HSE run on Bi2Sb2SeSTe4, sheet (remark: doubtful: it includes the strain energy of another functional's geometry) finished: E_mix (reference: BiSbSeTe2 and BiSbSTe2 sheets of the same type) = 0.429 meV/atom
GGA-PBE run on Bi3Sb3SeS2Te6, ultrathin sheet (remark: doubtful: it includes the strain energy of another functional's geometry) finished: E_mix (reference: BiSbSeTe2 and BiSbSTe2 sheets of the same type) = -0.117 meV/atom
HSEsol run on Bi4Sb4SeS3Te8, ultrathin sheet (remark: doubtful: it includes the strain energy of another functional's geometry) finished: E_mix (reference: BiSbSeTe2 and BiSbSTe2 sheets of the same type) = -0.091 meV/atom